First-principles data

optB86b-vdW+SOC gives Pt2CrW (space group Cmmm) (remark: not the ground state) a calculated band gap of 0.00 eV.

LDA gives TaCd2N3 (space group C2/m) a calculated band gap of 1.08 eV.

PBEsol gives Ru4Cu3Al3 (space group Cm) (+1.6% biaxial strain in the (001) plane) a calculated band gap of 0.00 eV.

TPSS gives BAlN2 (space group Pca21) (+3% biaxial strain in the (001) plane, other dimensions held) a calculated band gap of 4.21 eV.

HSE06 predicts that 4H-germanium (space group P63/mmc) has a calculated band gap of 0.54 eV.

LDA predicts that Cd3S2Te (space group Cc) has a calculated band gap of 0.58 eV.

r2SCAN gives MgLa2SiO6 (space group R-3) (-3.6% biaxial strain in the (0001) plane) a calculated band gap of 4.07 eV.

HSE03 gives TaRuCoGa (space group P-43m) a calculated band gap of 0.00 eV.

HSE06 predicts that RaAs2O6 (space group P-31m) (+2.4% uniaxial strain along [1-100], other dimensions held) has a calculated band gap of 4.89 eV.

evGW0@r2SCAN gives BiO2 (bismuth tetroxide) (space group C2/c) a calculated band gap of 2.47 eV. In experiments on BiO2 (C2/c), the optical gap is 2.0 eV (monoclinic, powder, UV-Vis diffuse reflectance).

HSE06 gives CsRbPdGe2 (space group P-6m2) a calculated band gap of 0.85 eV.

HSE06 predicts that Al5Ru2Ti (space group P2/m) (on the lattice of TiNi2Al5) has a calculated band gap of 0.00 eV.